First-principles data

When Al on Hf's site next to interstitial Li in monoclinic HfO2 (P21/c) (charge +1, spin 1/2, about C1 symmetry, nucleus: O with 3 Hf at 2.05 to 2.12 Å, 4.93 Å from the atom with the most spin) is calculated with r2SCAN on HSE06 geometries (remark: the sign means little, as η is near 1), the quadrupole coupling eQVzz/h of ¹⁷O is -0.52 MHz. We ran r2SCAN+rVV10 on h-BN-like AlN with 8.33% Sb substitution on the cation sublattice, layers constrained to be planar (zero stress, one Al44Sb4N48 special quasirandom structure (SQS)) and found that its mean Bader charge of Al is 2.52 e, its mean Bader charge of Sb is 1.56 e and its mean Bader charge of N is -2.44 e. When MoBr4(ads) on Mo3Si(110) (Si-term., 7.4 CH3/nm² preadsorbed) (supercell area of 1.35 nm²) is calculated with optB88-vdW//rev-vdW-DF2 (remark: the same calculation in rev-vdW-DF2 missed its lab check on clean surfaces; the layer has a lower arrangement that the search missed), the adsorption energy (negative if bound) is -0.61 eV. When the first intermediate in the aqueous cleavage of the Si-O bond of Si(OH)2-O in the ring Si(OH)2O(SiH2O)4 (a cluster model of SiO2) by H3PO4 with H3O⁺ (3 further explicit waters, etchant at 1 mol/L, its parts already together, associative path; at this point: adduct) is calculated with ωB97M-V/SMD//B3LYP-D4, the Si-O Wiberg bond order (bond to the leaving group) is 0.53, the intrinsic atomic orbital charge on the central Si is 1.86 e and the intrinsic atomic orbital charge on the leaving O is -0.99 e. We ran harmonic transition-state theory on RPBE//rev-vdW-DF2 on the dissociation of adsorbed Ni(PF3)4 into adsorbed Ni(PF3)3 and PF3 on the Si-terminated NiSi2(111) surface (remark: only an estimate, as no saddle converged) and found that its log10 of the reaction probability per collision from the gas (300 °C) is -21.4. We ran DD-RSH-CAM on Ru on the Bi site (Ru(Bi)) in rhombohedral bismuth telluride (R-3m, no. 166) (remark: this method missed its lab check) and found that its highest stable charge is 0.00 e and its lowest stable charge is -1 e. We ran PBEsol on the band of the O-H stretch of weakly hydrogen-bonded OH bonded to Al and Mo (one mode per cell) at the reacting site after the step O-H* + MoO2Cl2 → O-MoO2Cl* + HCl on AlN(10-10), with one OH on each top Al and one H on each top N (0.9 nm² cell) (remark: the product may have lower forms) and found that its mean length of the stretching bonds is 0.981 Å. We ran r2SCAN on HSE06 geometries on the N-vacancy pair (N(O)–Vac(Al)) in θ-aluminum oxide (charge 0, spin 1, on the Al site with 4 O at a mean 1.77 Å and the O site with 3 Al at a mean 1.83 Å, about Cs symmetry, nucleus: O with 1 N at 1.27 Å and 2 Al at 1.94 to 1.95 Å, 1.27 Å from the atom with the most spin) and found that its quadrupole coupling eQVzz/h of ¹⁷O is -8.44 MHz and its net spin on the atom (in its Voronoi cell) is 0.344 electrons.